Computed values

ScVAs3I3 in #6, -1.2% biaxial strain parallel to (001) by PBE+D3(BJ) => longest distance from V to its first shell of neighbours 2.891 Å, strain normal to the (001) plane 1.045 %
InCrV2O8 in #12, -3% biaxial strain parallel to (001) by GGA-PBEsol => longest distance from V to its first shell of neighbours 1.762 Å, strain normal to the (001) plane 2.464 %
K2LiVS4 in Fddd, -1% biaxial strain in the (001) plane by GGA-PBEsol => longest distance from V to its first shell of neighbours 2.147 Å, strain normal to the (001) plane 0.693 %
NaLiV2Se4 in #10, +1.5% [001] uniaxial strain by GGA-PBEsol => longest distance from V to its first shell of neighbours 2.599 Å, mean transverse strain -0.350 %
CoVO4 in #65, +0.5% biaxial strain parallel to (010) by GGA-PBEsol => longest distance from V to its first shell of neighbours 1.885 Å, strain normal to the (010) plane -0.211 %
Ti3VO8 in #8, -3% biaxial strain parallel to (001) by r²SCAN => longest distance from V to its first shell of neighbours 1.666 Å, strain normal to the (001) plane 3.082 %
TiVO4 in #7, +0.5% [001] uniaxial strain by GGA-PBE => longest distance from V to its first shell of neighbours 2.043 Å, mean transverse strain -0.170 %
TaVO5 in #62, -2.4% biaxial strain parallel to (001) by r²SCAN => longest distance from V to its first shell of neighbours 1.722 Å, strain normal to the (001) plane 2.879 %